At the HSE06 hybrid DFT level, monoclinic (P21/c) ZrO2 with Nd on 12.5% of the cation sites and compensating vacancies on 3.12% of the O sites (stress-free, one quasi-random Zr28Nd4O62 cell) (remark: not checked against measurements; 4f levels left out) shows a theoretical energy gap (counting any defect levels) of 5.17 eV. According to one-shot HSE06 on r2SCAN+rVV10 orbitals and geometries, a freestanding HfO$_2$ membrane with (011) faces and 8 cation layers, derived from the monoclinic P21/c polymorph (with 3 HF taken up on each face per 37 Å² cell) (remark: not checked against measurements; sensitive to the arrangement of H; the k-mesh can miss a band edge) has an E$_{vac}$ − E$_{CBM}$(bulk) averaged over both faces of 2.81 eV. According to r2SCAN ΔSCF on HSE06 geometries, a Si atom (bonded to 3 N at 1.74 to 1.79 Å and 1 Si at 2.29 Å; 1.5 Å from the defect's centre; 3.4 Å into the amorphous Si3N4 from the interface at the Ga face (0001) of GaN) at an N vacancy (charge +1; 3.7 Å into the amorphous Si3N4 from the interface at the Ga face (0001) of GaN) in a stack of Si3N4 on the polar faces of GaN (remark: atoms' shifts narrowly missed their lab check; one small model of the interface; includes a wider rearrangement of the stack; the frozen core made Si's shifts 12% too large in test molecules) has an E$_B$ − ⟨E$_B$⟩ for Si 2p (average taken inside the amorphous Si$_3$N$_4$ without the defect) of -0.63 eV. According to RPBE, a single Cu adatom at a close-packed step of W(110) (remark: the same calculation in r2SCAN+rVV10 missed its lab check on metal adatoms) has an adsorption energy at the step foot, relative to the free atom (negative = bound) of -3.439 eV.